PET-OMAD-S (machine-learned potential) predicts that Pb4Se3S (Pm-3m, #221) has an excess enthalpy over a mechanical mixture of Fm-3m PbSe and Fm-3m PbS of 8.087 meV per atom.